DFT results

## isolated system of one neutral neon atom and one neutral chromium atom, most stable electronic state found
scalar-relativistic r²SCAN results
highest occupied molecular orbital energy at a separation of 0.4 Å: -3.84 eV
highest occupied molecular orbital energy at a separation of 0.45 Å: -4.67 eV
highest occupied molecular orbital energy at a separation of 0.5 Å: -4.55 eV
highest occupied molecular orbital energy at a separation of 0.6 Å: -4.40 eV
highest occupied molecular orbital energy at a separation of 0.7 Å: -4.33 eV
highest occupied molecular orbital energy at a separation of 0.8 Å: -4.28 eV

## isolated system of one neutral magnesium atom and one neutral zirconium atom, most stable electronic state found
scalar-relativistic r²SCAN results
highest occupied molecular orbital energy at a separation of 0.2 Å: -2.96 eV
highest occupied molecular orbital energy at a separation of 0.25 Å: -3.25 eV
highest occupied molecular orbital energy at a separation of 0.3 Å: -3.97 eV
highest occupied molecular orbital energy at a separation of 0.35 Å: -3.60 eV
highest occupied molecular orbital energy at a separation of 0.4 Å: -3.19 eV
highest occupied molecular orbital energy at a separation of 0.45 Å: -2.78 eV

## isolated system of one neutral fluorine atom and one neutral yttrium atom, most stable electronic state found
scalar-relativistic r²SCAN results
highest occupied molecular orbital energy at a separation of 1 Å: -2.43 eV
highest occupied molecular orbital energy at a separation of 1.1 Å: -3.34 eV
highest occupied molecular orbital energy at a separation of 1.2 Å: -3.41 eV
highest occupied molecular orbital energy at a separation of 1.3 Å: -3.51 eV
highest occupied molecular orbital energy at a separation of 1.4 Å: -3.62 eV
highest occupied molecular orbital energy at a separation of 1.5 Å: -3.73 eV

## isolated system of one neutral aluminum atom and one neutral mercury atom, most stable electronic state found
scalar-relativistic r²SCAN results
highest occupied molecular orbital energy at a separation of 1.2 Å: -5.00 eV
highest occupied molecular orbital energy at a separation of 1.3 Å: -4.62 eV
highest occupied molecular orbital energy at a separation of 1.4 Å: -4.46 eV
highest occupied molecular orbital energy at a separation of 1.5 Å: -4.33 eV
highest occupied molecular orbital energy at a separation of 1.6 Å: -4.24 eV
highest occupied molecular orbital energy at a separation of 1.8 Å: -4.07 eV

## isolated system of one neutral titanium atom and one neutral rhenium atom, most stable electronic state found
scalar-relativistic r²SCAN results
highest occupied molecular orbital energy at a separation of 1.3 Å: -3.27 eV
highest occupied molecular orbital energy at a separation of 1.4 Å: -3.51 eV
highest occupied molecular orbital energy at a separation of 1.5 Å: -3.82 eV
highest occupied molecular orbital energy at a separation of 1.6 Å: -3.73 eV
highest occupied molecular orbital energy at a separation of 1.8 Å: -4.10 eV
highest occupied molecular orbital energy at a separation of 2 Å: -3.46 eV

## isolated system of one neutral iron atom and one neutral cesium atom, most stable electronic state found
scalar-relativistic r²SCAN results
highest occupied molecular orbital energy at a separation of 0.3 Å: -2.84 eV
highest occupied molecular orbital energy at a separation of 0.35 Å: -5.35 eV
highest occupied molecular orbital energy at a separation of 0.4 Å: -7.17 eV
highest occupied molecular orbital energy at a separation of 0.45 Å: -1.75 eV
highest occupied molecular orbital energy at a separation of 0.5 Å: -2.39 eV
highest occupied molecular orbital energy at a separation of 0.6 Å: -2.42 eV

## an isolated pair of neutral Al and Cd atoms, lowest electronic state found
scalar-relativistic r²SCAN results
highest occupied molecular orbital energy at a separation of 1.8 Å: -4.30 eV
highest occupied molecular orbital energy at a separation of 2 Å: -4.10 eV
highest occupied molecular orbital energy at a separation of 2.2 Å: -3.91 eV
highest occupied molecular orbital energy at a separation of 2.4 Å: -3.74 eV
highest occupied molecular orbital energy at a separation of 2.6 Å: -3.61 eV

## an isolated pair of neutral P and Kr atoms, lowest electronic state found
scalar-relativistic r²SCAN results
highest occupied molecular orbital energy at a separation of 0.2 Å: -4.71 eV
highest occupied molecular orbital energy at a separation of 0.25 Å: -4.64 eV
highest occupied molecular orbital energy at a separation of 0.3 Å: -4.85 eV
highest occupied molecular orbital energy at a separation of 0.35 Å: -3.70 eV
highest occupied molecular orbital energy at a separation of 0.4 Å: -3.42 eV
highest occupied molecular orbital energy at a separation of 0.45 Å: -3.16 eV

## isolated system of one neutral magnesium atom and one neutral scandium atom, most stable electronic state found
scalar-relativistic r²SCAN results
highest occupied molecular orbital energy at a separation of 0.15 Å: -3.88 eV
highest occupied molecular orbital energy at a separation of 0.2 Å: -2.71 eV
highest occupied molecular orbital energy at a separation of 0.25 Å: -2.45 eV
highest occupied molecular orbital energy at a separation of 0.3 Å: -2.07 eV
highest occupied molecular orbital energy at a separation of 0.35 Å: -2.07 eV
highest occupied molecular orbital energy at a separation of 0.4 Å: -5.20 eV

## an isolated pair of neutral C and Xe atoms, lowest electronic state found
scalar-relativistic r²SCAN results
highest occupied molecular orbital energy at a separation of 1 Å: -4.21 eV
highest occupied molecular orbital energy at a separation of 1.1 Å: -4.72 eV
highest occupied molecular orbital energy at a separation of 1.2 Å: -4.87 eV
highest occupied molecular orbital energy at a separation of 1.3 Å: -4.87 eV
highest occupied molecular orbital energy at a separation of 1.4 Å: -4.89 eV
highest occupied molecular orbital energy at a separation of 1.5 Å: -4.91 eV

## isolated system of one neutral sodium atom and one neutral technetium atom, most stable electronic state found
scalar-relativistic r²SCAN results
highest occupied molecular orbital energy at a separation of 0.2 Å: -3.45 eV
highest occupied molecular orbital energy at a separation of 0.25 Å: -2.40 eV
highest occupied molecular orbital energy at a separation of 0.3 Å: -3.02 eV
highest occupied molecular orbital energy at a separation of 0.35 Å: -3.17 eV
highest occupied molecular orbital energy at a separation of 0.4 Å: -3.08 eV
highest occupied molecular orbital energy at a separation of 0.45 Å: -4.29 eV

## isolated system of one neutral rhodium atom and one neutral platinum atom, most stable electronic state found
scalar-relativistic r²SCAN results
highest occupied molecular orbital energy at a separation of 0.9 Å: -5.05 eV
highest occupied molecular orbital energy at a separation of 1 Å: -5.25 eV
highest occupied molecular orbital energy at a separation of 1.1 Å: -5.19 eV
highest occupied molecular orbital energy at a separation of 1.2 Å: -4.88 eV
highest occupied molecular orbital energy at a separation of 1.3 Å: -3.59 eV
highest occupied molecular orbital energy at a separation of 1.4 Å: -4.05 eV

## isolated system of one neutral nickel atom and one neutral tellurium atom, most stable electronic state found
scalar-relativistic r²SCAN results
highest occupied molecular orbital energy at a separation of 1.3 Å: -5.27 eV
highest occupied molecular orbital energy at a separation of 1.4 Å: -5.68 eV
highest occupied molecular orbital energy at a separation of 1.5 Å: -5.64 eV
highest occupied molecular orbital energy at a separation of 1.6 Å: -5.56 eV
highest occupied molecular orbital energy at a separation of 1.8 Å: -5.42 eV
highest occupied molecular orbital energy at a separation of 2 Å: -5.24 eV

## isolated system of one neutral helium atom and one neutral lithium atom, most stable electronic state found
scalar-relativistic r²SCAN results
highest occupied molecular orbital energy at a separation of 0.6 Å: -3.28 eV
highest occupied molecular orbital energy at a separation of 0.7 Å: -3.11 eV
highest occupied molecular orbital energy at a separation of 0.8 Å: -2.99 eV
highest occupied molecular orbital energy at a separation of 0.9 Å: -2.90 eV
highest occupied molecular orbital energy at a separation of 1 Å: -2.84 eV
highest occupied molecular orbital energy at a separation of 1.1 Å: -2.80 eV

## an isolated pair of neutral Al and Co atoms, lowest electronic state found
scalar-relativistic r²SCAN results
highest occupied molecular orbital energy at a separation of 1 Å: -3.43 eV
highest occupied molecular orbital energy at a separation of 1.1 Å: -3.68 eV
highest occupied molecular orbital energy at a separation of 1.2 Å: -3.57 eV
highest occupied molecular orbital energy at a separation of 1.3 Å: -2.98 eV
highest occupied molecular orbital energy at a separation of 1.4 Å: -4.04 eV
highest occupied molecular orbital energy at a separation of 1.5 Å: -4.18 eV

## an isolated pair of neutral In and Te atoms, lowest electronic state found
scalar-relativistic r²SCAN results
highest occupied molecular orbital energy at a separation of 0.35 Å: -6.28 eV
highest occupied molecular orbital energy at a separation of 0.4 Å: -6.40 eV
highest occupied molecular orbital energy at a separation of 0.45 Å: -5.92 eV
highest occupied molecular orbital energy at a separation of 0.5 Å: -4.08 eV
highest occupied molecular orbital energy at a separation of 0.6 Å: -4.37 eV
highest occupied molecular orbital energy at a separation of 0.7 Å: -3.06 eV

## an isolated pair of neutral P and Br atoms, lowest electronic state found
scalar-relativistic r²SCAN results
highest occupied molecular orbital energy at a separation of 1.1 Å: -3.37 eV
highest occupied molecular orbital energy at a separation of 1.2 Å: -3.51 eV
highest occupied molecular orbital energy at a separation of 1.3 Å: -3.71 eV
highest occupied molecular orbital energy at a separation of 1.4 Å: -3.95 eV
highest occupied molecular orbital energy at a separation of 1.5 Å: -4.22 eV
highest occupied molecular orbital energy at a separation of 1.6 Å: -4.50 eV

## an isolated pair of neutral Rb and Tc atoms, lowest electronic state found
scalar-relativistic r²SCAN results
remark: the basis may hold a barely bound electron too tightly
highest occupied molecular orbital energy at a separation of 0.35 Å: -0.48 eV

## an isolated pair of neutral P and Co atoms, lowest electronic state found
scalar-relativistic r²SCAN results
highest occupied molecular orbital energy at a separation of 0.2 Å: -5.62 eV
highest occupied molecular orbital energy at a separation of 0.25 Å: -4.14 eV
highest occupied molecular orbital energy at a separation of 0.3 Å: -3.75 eV
highest occupied molecular orbital energy at a separation of 0.35 Å: -1.94 eV
highest occupied molecular orbital energy at a separation of 0.4 Å: -5.25 eV
highest occupied molecular orbital energy at a separation of 0.45 Å: -4.61 eV

## isolated system of one neutral yttrium atom and one neutral mercury atom, most stable electronic state found
scalar-relativistic r²SCAN results
highest occupied molecular orbital energy at a separation of 2.4 Å: -3.35 eV
highest occupied molecular orbital energy at a separation of 2.6 Å: -3.60 eV
highest occupied molecular orbital energy at a separation of 2.8 Å: -3.52 eV
highest occupied molecular orbital energy at a separation of 3 Å: -3.44 eV

## isolated system of one neutral beryllium atom and one neutral krypton atom, most stable electronic state found
scalar-relativistic r²SCAN results
highest occupied molecular orbital energy at a separation of 1.4 Å: -3.54 eV
highest occupied molecular orbital energy at a separation of 1.5 Å: -3.54 eV
highest occupied molecular orbital energy at a separation of 1.6 Å: -3.57 eV
highest occupied molecular orbital energy at a separation of 1.8 Å: -3.71 eV
highest occupied molecular orbital energy at a separation of 2 Å: -3.98 eV
highest occupied molecular orbital energy at a separation of 2.2 Å: -4.31 eV

## isolated system of one neutral potassium atom and one neutral tin atom, most stable electronic state found
scalar-relativistic r²SCAN results
highest occupied molecular orbital energy at a separation of 1.2 Å: -3.19 eV
highest occupied molecular orbital energy at a separation of 1.3 Å: -3.10 eV
highest occupied molecular orbital energy at a separation of 1.4 Å: -3.03 eV
highest occupied molecular orbital energy at a separation of 1.5 Å: -2.98 eV
highest occupied molecular orbital energy at a separation of 1.6 Å: -2.94 eV
highest occupied molecular orbital energy at a separation of 1.8 Å: -2.87 eV

## isolated system of one neutral argon atom and one neutral germanium atom, most stable electronic state found
scalar-relativistic r²SCAN results
highest occupied molecular orbital energy at a separation of 0.5 Å: -2.99 eV
highest occupied molecular orbital energy at a separation of 0.6 Å: -3.54 eV
highest occupied molecular orbital energy at a separation of 0.7 Å: -3.30 eV
highest occupied molecular orbital energy at a separation of 0.8 Å: -3.29 eV
highest occupied molecular orbital energy at a separation of 0.9 Å: -3.32 eV
highest occupied molecular orbital energy at a separation of 1 Å: -3.35 eV

## isolated system of one neutral lithium atom and one neutral strontium atom, most stable electronic state found
scalar-relativistic r²SCAN results
highest occupied molecular orbital energy at a separation of 2.4 Å: -2.68 eV
highest occupied molecular orbital energy at a separation of 2.6 Å: -2.47 eV
highest occupied molecular orbital energy at a separation of 2.8 Å: -2.72 eV
highest occupied molecular orbital energy at a separation of 3 Å: -2.76 eV